Computed values

According to DFT-PBE, SrCaF4 in R-3m (+1.5% biaxial strain in the (0001) plane) has an energy relative to the unstrained cell of 2.193 meV/atom and a mean in-plane stress, positive in tension of 1.578 GPa. According to MACE-MPA-0+D3(BJ) (machine-learned potential), CuAu-ordered silver indium selenide (biaxial ε∥ = -1.5%, (110) plane) has an energy relative to the unstrained cell of 0.851 meV/atom and a mean in-plane stress, positive in tension of -0.336 GPa. According to GFN1-xTB (tight binding), In5P4As in R3m (+4.5% shear strain between [0001] and [1-100]) has an energy relative to the unstrained cell of 3.249 meV/atom and a shear stress of 0.864 GPa. At the MACE-MPA-0 (machine-learned potential) level, HfZr2TiSi4 in Pm (biaxial ε∥ = +0.8%, (100) plane) shows an energy relative to the unstrained cell of 2.298 meV/atom and a mean in-plane stress, positive in tension of 2.678 GPa. According to MACE-MPA-0 (machine-learned potential), MnFePtNi in Pmm2 (biaxial ε∥ = -1.5%, (001) plane) has an energy relative to the unstrained cell of 6.663 meV/atom and a mean in-plane stress, positive in tension of -5.395 GPa. According to GFN1-xTB (tight binding), Ga5AlP4As2 in P3m1 (-1.6% axial strain in the [11-20] direction) has an energy relative to the unstrained cell of 1.284 meV/atom and a uniaxial stress, positive in tension of -1.146 GPa. According to PET-OMat-S (machine-learned potential), C15 ZrZn2 in Fd-3m (-3% axial strain in the [001] direction) has an energy relative to the unstrained cell of 7.106 meV/atom and a uniaxial stress, positive in tension of -4.516 GPa. According to DFT (LDA), In5Ga3Se8 in P3m1 (under +3.6% shear between [0001] and [1-100]) has an energy relative to the unstrained cell of 0.934 meV/atom and a shear stress of 0.286 GPa.